Compound, Space group, Case, Theory, Remark, Result
rhombohedral HgInPSe, "R3m, rhombohedral", valence-band holes, HSE06 + spin-orbit coupling, -, maximum PF/τ at 300 K with a Seebeck coefficient of at least 100 μV/K in magnitude 6.2 ×10¹⁰ W/(m K² s); maximum PF/τ at 600 K with a Seebeck coefficient of at least 100 μV/K in magnitude 24 ×10¹⁰ W/(m K² s)
monoclinic F₂OSi, "P2₁, monoclinic", -, r²SCAN+rVV10, -, rms displacement of Si along the a axis at 298 K 0.146 Å; rms displacement of Si along the b axis at 298 K 0.133 Å; root-mean-square displacement of silicon along the c axis at 298 K 0.139 Å; rms displacement of O along the a axis at 298 K 0.181 Å; rms displacement of O along the b axis at 298 K 0.157 Å; root-mean-square displacement of oxygen along the c axis at 298 K 0.171 Å
tetragonal Ti-Pt-Ga compound Ti₂PtGa₂, "P4/mbm, tetragonal", -, r2SCAN, -, EFG Vzz (Pt) -1.91 ×10²¹ V/m²; asymmetry parameter of the electric field gradient at Pt 0.00
PdPtTe3, R-3, -, r²SCAN+rVV10, -, EFG Vzz (Pd) -0.03 ×10²¹ V/m²; EFG Vzz (Pt) 3.72 ×10²¹ V/m²; asymmetry parameter of the electric field gradient at Pt 0.00
hexagonal La-Cu-Sn compound LaCuSn, "P6₃/mmc, hexagonal", "neutral Sn vacancy (V_Sn), tin chemical potential at its upper limit", r2SCAN, ends as Cu on Sn's site beside a vacancy of Cu, energy of formation 2.7 eV
Ir2FeAl, Fm-3m, -, r2SCAN, -, universal elastic anisotropy (AU) 0.98
FeRh4ZnGa2, P4/mmm, -, r²SCAN + spin-orbit coupling, -, magnetocrystalline anisotropy constant 0.14 MJ/m³; magnetic anisotropy ΔE 0.092 meV per magnetic atom; magnetocrystalline anisotropy field μ₀H_A 0.71 T
orthorhombic LiN₃Si₂, "Cmc2₁, orthorhombic", -, r2SCAN, signs depend on the cell's orientation, electro-optic tensor element r42 0.12 pm/V; electro-optic tensor element r23 0.11 pm/V; electro-optic tensor element r51 -0.04 pm/V; electro-optic tensor element r13 -0.03 pm/V
Ir2AuZn4, Cmmm, -, r2SCAN, -, EFG Vzz (Ir) -17.3 ×10²¹ V/m²; asymmetry parameter of the electric field gradient at Ir 0.06; magnitude of the Ir quadrupole coupling constant 341 MHz; highest pure quadrupole resonance frequency of iridium 170 MHz; EFG Vzz (Au) 34.2 ×10²¹ V/m²; asymmetry parameter of the electric field gradient at Au 0.06
cubic Tb-Ir-In compound Tb₄IrIn, "F-43m, cubic", 193Ir Mössbauer spectrum, r2SCAN, -, nuclear quadrupole splitting of Ir 4.39 mm/s; EFG Vzz (Ir) 28.5 ×10²¹ V/m²; asymmetry parameter of the electric field gradient at Ir 0.00
orthorhombic AsSe₂Sr₄, "Cmcm, orthorhombic", -, r²SCAN+rVV10, -, per-atom electron population of the occupied As(4s) states 1.8; centre of gravity of the occupied As 4s states with respect to the top of the valence band -10.00 eV; per-atom electron population of the occupied As(4p) states 4.9; centre of gravity of the occupied As 4p states with respect to the top of the valence band -1.92 eV; per-atom electron population of the occupied Se(4p) states 5.4; centre of gravity of the occupied Se 4p states with respect to the top of the valence band -3.69 eV
tetragonal V-Fe-Pt compound V₂FePt, "P4/mmm, tetragonal", -, r²SCAN + spin-orbit coupling, -, Fe orbital moment for magnetization along the c axis 0.034 Bohr magnetons; orbital magnetic moment of iron with spins along the a axis 0.025 Bohr magnetons
orthorhombic rubidium gold telluride (RbAuTe), "Pmma, orthorhombic", -, r²SCAN+rVV10 shifted to the HSE06 gap, -, optical absorption coefficient for vertical transitions at a wavelength of 589 nm 6.7 per μm
tetragonal CNTi₂, "P4/mmm, tetragonal", -, r2SCAN, -, CV at 50 K 2.8 J/(mol K)
monoclinic calcium vanadium oxide (CaV₂O₆), "C2/m, monoclinic", "vanadium antisite on the Ca site, at the allowed chemical potentials that minimize its formation energy", r²SCAN with HSE06 band edges, -, midgap formation energy -0.11 eV
tetragonal rubidium gold oxide (Rb₂AuO₂), "I4/mmm, tetragonal", -, r²SCAN+rVV10 shifted to the HSE06 gap, -, direct absorption onset at α = 10 μm⁻¹ 2.09 eV; optical absorption coefficient for vertical transitions at a wavelength of 589 nm 11 per μm